Simulation summary

crystal, method, remark, result
non-crystalline Ge0.25As0.31Se0.44, r2SCAN, a learned potential made the glass, zero-frequency dielectric constant 12.1
amorphous Si79N11H10 at 2.235 g/cm³, r²SCAN with HSE06's shift, a learned potential made the glass; this method failed a lab check: refractive index, refractive index n at λ = 633 nm 3.757
non-crystalline B0.7Al0.3O1.5, r2SCAN, a learned potential made the glass, zero-frequency dielectric constant 4.63
non-crystalline Si0.16Sb0.22Te0.62, r²SCAN+rVV10, a learned potential made the glass, dens. 5.138 g/cc; modulus of elasticity in tension 17.8 GPa; average coordination number Z 2.63; avg. bond length 2.714 angstrom; energy of formation 0.00895 eV atom⁻¹